Compound & Symmetry & System & Functional & Remark & Result \\
\hline
rhombohedral BiI₃ & R3̄ & point defect Mg_Bi & r2SCAN+rVV10 with HSE06 band edges & further charges may be stable & (0/-) thermodynamic transition level above the valence band edge 0.74 eV; (0/-) thermodynamic transition level below the conduction band edge 2.34 eV \\
TiZrCa₂Si₂O₁₀ & P1̄ & point defect Hᵢ & r2SCAN with HSE06 band edges & further charges may be stable & (+/0) thermodynamic transition level above the valence band edge 3.78 eV; (+/0) thermodynamic transition level below the conduction band edge 1.24 eV \\
AuLaBaSeS₂ & Cmcm & point defect V_Se & r2SCAN+rVV10 with HSE06 band edges & further charges may be stable & (2+/0) thermodynamic transition level above the valence band edge 0.52 eV; (2+/0) thermodynamic transition level below the conduction band edge 1.91 eV; (0/2-) thermodynamic transition level above the valence band edge 2.09 eV; (0/2-) thermodynamic transition level below the conduction band edge 0.34 eV \\
monoclinic HfO₂ & - & nearest-neighbor S_O–Y_Hf pair & PBE0 & S_O–Y_Hf(+7) may not be converged; the host may rearrange around S_O–Y_Hf(+5); S_O–Y_Hf(+5) may not be converged; a level of S_O–Y_Hf may be missing & (7+/5+) thermodynamic transition level above the valence band edge 0.80 eV \\